Simulation summary

A Ga atom (bonded to 5 O; 2.71 Å from the defect) at interstitial H (charge -1; as a hydroxyl; nearest metals In at 2.4 Å, In at 2.6 Å, In at 2.6 Å, Ga at 2.7 Å and In at 3.0 Å) in amorphous oxide with a metal composition of In:Ga:Zn = 5:1:3 was studied in r2SCAN (remark: not checked against measurements; a learned potential made the glass; the structure isn't a minimum in HSE06; it may ionize in a larger cell; metals trap two of the electrons, and in HSE06 such forms are almost never as stable as charge +1; without the cell's charged background, about 0.2 eV higher per unit of positive charge; with the core hole its sign may differ), where its initial-state Ga 1s binding energy relative to the average for gallium in the defect-free film equals 0.27 eV and its ΔE$_{B}$(Ga 1s, initial state) with respect to the same site in the defect-free cell equals 0.06 eV.

the reaction SiCl2* → SiCl* + Cl* on Si-terminated MnP-type RhSi(011) (axes b < a < c) was studied in rev-vdW-DF2 (remark: not checked against measurements), where its surface reaction energy ΔE, each adsorbate in its own cell equals -0.04 eV.

Within CCSD(T)//ωB97X-D3(BJ), gaseous GaMe(iBu) (name: isobutyl(methyl)gallium) (remark: not checked against measurements) is found to have a vertical ionization potential of 6.74 eV, an AIE of 5.69 eV, an electron affinity (vertical) of 0.66 eV, an adiabatic electron affinity (AEA) of 1.14 eV and an anion vertical detachment energy of 1.44 eV.

Within r²SCAN+rVV10, a single W adatom at an A step (with a square microfacet) of Ru(0001) (remark: this method missed its lab check on metal adatoms; the adatom is metastable, as it's lower once it enters or rearranges the surface; the slab's magnetism may be an artefact) is found to have an adatom adsorption energy at the lower step edge, referenced to the isolated atom (negative if bound) of -7.880 eV.

Within r²SCAN+rVV10, the reaction Si-H* + Hf(MeCp)2Me(OMe) → Si-Hf(MeCp)2Me* + MeOH (Hf(MeCp)2Me(OMe) = methoxo(methyl)bis(methylcyclopentadienyl)hafnium) on 2×1-reconstructed Si(100) with both atoms of each dimer terminated by one H apiece (1.18 nm² supercell) is found to have a bond distance of the new Hf-Si bond in the final state of 2.85 angstrom.

The Mg$_\text{Si}$-Sn$_\text{Si}$ complex in alpha-quartz silica (space group P3$_{2}$21) (net magnetization 1 μB (q = +1), 0 μB (q = 0)) was studied in HSE06 (remark: it has rearranged away from the named sites; the same atoms are lower as another defect; such energies were too low in their lab check), where its vertical photoluminescence energy for electron capture at charge +1 equals 4.29 eV and its vertical hole photoionization energy of the defect in charge state +1 equals 3.54 eV.

La3Ge3Cl2 (space group C2/m) (r2SCAN structure, axes b < c < a) was studied in HSE06 (remark: without dispersion, so weakly bound layers or chains may lie too far apart), where its ⟨v$_{F}$⟩ equals 4.51 ×10⁵ m/s.

N$_{2}$* → 2 N* on Co(0001) was studied in r²SCAN+rVV10//rev-vdW-DF2 (remark: the same calculation in rev-vdW-DF2 missed its lab check), where its activation energy (E$_{a}$) relative to the adsorbed reactant state equals 1.97 eV and its apparent activation energy relative to the gas-phase reactant equals 1.38 eV.